First-principles data

formula; space group; system; method; remark; log10 of the vacancy-to-host-atom ratio at which half of the boron is trapped at 100 °C; log10 of the vacancy-to-host-atom ratio at which half of the boron is trapped at 400 °C; log10 of the vacancy-to-host-atom ratio at which half of the boron is trapped at 800 °C
rhodium aluminide (RhAl); Pm-3m, no. 221; one B atom captured by the Al monovacancy; RPBE on rescaled r²SCAN geometries; not checked against measurements; -34.3; -19.6; -12.8
tungsten silicide (WSi2); I4/mmm, no. 139; one B atom captured by the Si monovacancy; r²SCAN+rVV10 on rescaled r²SCAN geometries; not checked against measurements; -46.4; -26.1; -16.8
Ru; P63/mmc; B trapped at a vacancy; RPBE on rescaled r²SCAN geometries; not checked against measurements; -23.6; -13.9; -9.4
nickel monosilicide (NiSi); Pnma, no. 62; one B atom captured by the Si monovacancy; r²SCAN; not checked against measurements; -33.9; -19.1; -12.3
titanium monoaluminide (TiAl); P4/mmm, no. 123; one B atom captured by the Ti monovacancy; PBEsol on rescaled r²SCAN geometries; "not checked against measurements; run without spin, though r2SCAN would give the crystal moments; it has a very soft mode at the vacancy, so its vibrations are rough"; -7.0; -4.7; -3.6
rhodium monosilicide (RhSi); Pnma, no. 62; one B atom captured by the Rh monovacancy; RPBE on rescaled r²SCAN geometries; not checked against measurements; -7.9; -4.7; -3.1
ruthenium monosilicide (RuSi); Pm-3m, no. 221; one B atom captured by the Ru monovacancy; PBEsol on rescaled r²SCAN geometries; not checked against measurements; -11.0; -6.7; -4.7
TiSi2; Fddd; B trapped at a vacancy of Ti; PBEsol on rescaled r²SCAN geometries; not checked against measurements; -3.7; -2.4; -1.8